Calculated properties

We ran r²SCAN+U+rVV10 on AgCrF₆ (P-1, No. 2) and found that its other spins edge below the valence band top is 0.41 eV and its other spins edge above the conduction band bottom is 1.80 eV.

When Sc₂Ir₆P (Fm-3m, No. 225) is calculated with DFT (r2SCAN), the colour CIELAB (L*) is 82, the colour CIELAB (a*) is -3, the colour CIELAB (b*) is 5 and the colour CIELAB (C*) is 6.

When Eu₃NbO₆ (P2₁/c, No. 14) is calculated with hybrid DFT (HSE06), the theoretical least direct gap is 0.38 eV.

We ran r²SCAN+rVV10 on Y6TiBi2 (P-62m) and found that its electrons per atom (filled shells, Bi 6p) is 3.9 and its band centre from the Fermi level (filled shells, Bi 6p) is -2.87 eV.